MoO2Cl2 adsorbed on Si(111), with one OH on each top Si atom (coverage 0.87 per nm², intact) was studied in r²SCAN+rVV10 (remark: the gap nearly closes, so it's sensitive to the cell and method; an idealized termination; at best metastable, as a reacted form is lower in r2SCAN+rVV10), where its E$_{def}$(surface) equals 0.52 eV, its adsorbate deformation energy equals 0.71 eV, its interaction energy (E$_{int}$) of the distorted fragments, adsorbate and surface equals -2.20 eV, its non-local van der Waals contribution to the adsorption energy equals -0.34 eV, its ΔZPE_ads equals 0.02 eV and its highest harmonic ν̃ of the adsorbate equals 983 cm⁻¹. Within r²SCAN+rVV10, Pt(MeCp)Me3 adsorbed on fluorinated rutile TiO2(110), with 5.2 terminal F and 5.2 bridging F per nm² (coverage 0.87 × 10¹⁴ cm⁻², molecular state) (remark: the gap nearly closes, so it's sensitive to the cell and method; the surface is metastable, as it has a lower form) is found to have an E$_{def}$(surface) of 0.17 eV, an adsorbate deformation energy of 0.08 eV, an interaction energy (E$_{int}$) of the distorted fragments, adsorbate and surface of -1.18 eV and a non-local van der Waals contribution to the adsorption energy of -0.42 eV.